Computed values

When the reaction Zr* + F* + Hhfac(g) → Zr(hfac)* + HF(g) at a top Zr atom (originally bonded to 6 F) on β-ZrF₄ (1̄11) surface (cell area 1.80 nm²) is calculated with r2SCAN+rVV10 (remark: not checked against measurements), the reaction energy of the ligand's uptake is -0.15 eV. We ran rev-vdW-DF2//r2SCAN+rVV10 on the reaction Al(Me2amd)2* + H(Me2amd)(g) → Al(Me2amd)3* + H* (on O) (Me2amd = N,N'-dimethylacetamidinate) at a top Al atom (originally bonded to 3 O) on amorphous Al₂O₃ at zero adsorbate coverage (cell area 1.11 nm²) (remark: not checked against measurements; a state may be metastable; crowded by its periodic images; one patch of a glass that a learned potential made) and found that its reaction energy of the ligand's uptake is -0.52 eV.